DFT results

4H-SiC(0001) with all other sites capped by H, reaction H2O(g) → OH* + H* (dissociative adsorption) at two neighbouring top atoms (bare Si and bare Si), A = 0.98 nm² per surface cell
functional: r²SCAN+rVV10
d(O-Si) of the new bond, product: 1.64 angstrom
d(H-Si) of the new bond, product: 1.49 angstrom

amorphous Ga-Zn mixed oxide with a molar Ga-to-Zn ratio of 1:1, O atom (bonded to 2 Ga and 1 Zn; 3.48 Å from the defect) at interstitial H (charge -1; as a hydroxyl; nearest metals Zn at 2.4 Å, Ga at 2.5 Å, Ga at 2.6 Å, Zn at 2.6 Å and Ga at 2.9 Å)
functional: HSE06 on r²SCAN geometries
remark: such values missed their lab check; a learned potential made the glass; metals trap two of the electrons
¹⁷O QCC (C_Q): 5.54 MHz

Si2N2O (space group Cmc21), P on Si's site next to P on Si's site, charge 0, C1 symmetry, local vibrational mode: the highest of 2, mainly a stretch of N-P
functional: RPBE at r²SCAN's lattice
remark: its lab check passed, but had no case like this
harmonic vibrational frequency: 1271 cm⁻¹

otherwise bare InN(11-20), reaction NH3(g) + H* → NH2* + H2(g) (exchange with a surface group; the molecule's H atom bonds to the surface group's H atom, and the rest of the molecule stays on the surface) at a surface In atom, A = 1.40 nm² per surface cell
functional: rev-vdW-DF2//r²SCAN+rVV10
remark: not checked against measurements; a higher saddle may lie on the way; a lower path may exist; the barrier may be largely the molecule's release from another site; the saddle covers only a later part of the step
Ea from the adsorbed state: 1.59 eV
transition-state energy relative to the separated reactants: 0.08 eV
overall reaction barrier, maximum energy rise from any state to a subsequent state, including product desorption: 1.62 eV

amorphous oxide with a metal composition of In:Ga:Zn = 1:3:2, Zn atom (with a share of the trapped electrons; neighbours O at 1.94 and 1.98 Å; nearest metal Zn at 2.43 Å; 3.74 Å from the defect) at an O vacancy holding one H (charge -1; as H on metal; the missing O was bonded to 2 Ga and 2 Zn; nearest metals Ga at 1.8 Å, Zn at 2.2 Å, Ga at 2.4 Å, Zn at 3.3 Å and Ga at 3.6 Å)
functional: HSE06 ΔSCF on r²SCAN geometries
remark: not checked against measurements; a learned potential made the glass; metals trap two of the electrons, and in HSE06 such forms are almost never as stable as charge +1; without the cell's charged background, about 0.2 eV higher per unit of positive charge
Zn 2p BE shift vs. mean Zn BE of the defect-free film: 0.34 eV

amorphous SiOCN with 11 at.% H (Si40O40N18C10H14 model), reaction Si-O + HBr → Si-Br + H-O of one molecule with one Si-O bond, site selected as typical, Si–O distance 1.64 Å, first shell of 2 O and 2 C for the attacked Si and 2 Si for the leaving O, Si–O–Si = 120°
functional: PBE0-D3(BJ) on r²SCAN+rVV10 geometries
remark: barely checked against measurements; the glass is a bond-switching model; probably about 0.2 eV too low, to judge by coupled cluster on molecules; a higher saddle may lie on the way
barrier height ΔE‡ relative to the infinitely separated molecule and glass: 1.91 eV
barrier height from the molecule's lowest-energy configuration adjacent to the bond: 1.16 eV

Li-doped monoclinic HfO2 (P21/c) with Li on 6.25% of cation sites and charge-compensating vacancies on 4.69% of O sites, zero pressure, one Hf30Li2O61 SQS
functional: r²SCAN+rVV10
Q_Bader(Li), mean: 0.91 e
Q_Bader(Hf), mean: 2.71 e
Q_Bader(O), mean: -1.36 e

amorphous In-Ga-Zn oxide (In:Ga:Zn = 3:2:1), In atom (bonded to 6 O; 2.68 Å from the defect) at interstitial H (charge -1; as a hydroxyl; nearest metals Ga at 2.3 Å, Zn at 2.6 Å, In at 2.7 Å, Ga at 2.7 Å and Ga at 3.0 Å)
functional: DFT (r2SCAN)
remark: not checked against measurements; a learned potential made the glass; it may ionize in a larger cell; metals trap two of the electrons, and in HSE06 such forms are almost never as stable as charge +1; without the cell's charged background, about 0.2 eV higher per unit of positive charge; with the core hole its sign may differ
initial-state In 1s core-level binding energy shift relative to the In average in the defect-free film: -0.42 eV
In 1s BE shift (initial state only, same atom, defective minus pristine): -0.57 eV

gas-phase protolysis TaH3Cp2 + N2H4 → TaH3(NH2NH)Cp + CpH
functional: transition-state theory with Eckart tunneling on r²SCAN-D4//ωB97X-D3(BJ)
remark: the same calculation in ωB97M-V missed its lab check on rates
log10 of the high-pressure-limit rate constant (cm³ molecule⁻¹ s⁻¹) at 100 °C: -29.9
log10 of the high-pressure-limit rate constant (cm³ molecule⁻¹ s⁻¹) at 200 °C: -26.7
log10 of the high-pressure-limit rate constant (cm³ molecule⁻¹ s⁻¹) at 300 °C: -24.5
log10 of the high-pressure-limit rate constant (cm³ molecule⁻¹ s⁻¹) at 400 °C: -23.0

a free-standing (100) film of 6 cation layers cut from cubic (Fm-3m) HfO2, with 1 H2O taken up on each face per 25 Å² cell
functional: LDA on r²SCAN+rVV10 geometries
remark: not checked against measurements
parent bulk phase energy with the monoclinic (P21/c) bulk set to zero: 166.0 meV per cation

ScAl3 (space group Pm-3m), L12 structure, tension along [100] at a constant negative pressure of −2 GPa, other stresses relaxed, stress and strain taken relative to the hydrostatic state
functional: RPBE
remark: not checked against measurements; in r2SCAN an instability sets in before the peak
ideal tensile strength σ_ideal at the first Cauchy stress maximum: 14.3 GPa
ε_eng at peak tensile stress: 27.5 %

Ti occupying a lattice site of Si with additional H near the interface between a film of Si4O5N2 and its Si(001) substrate, distance from interface 1 into the Si: 3.1 Å
functional: hybrid DFT (HSE06)
remark: one site in one model; the passivant doesn't stay bonded at the defect; includes a wider rearrangement of the stack; not checked against measurements
binding energy (positive = bound) relative to interstitial H located 5.5 Å into the Si, with the Fermi level at the Si valence band maximum: 0.71 eV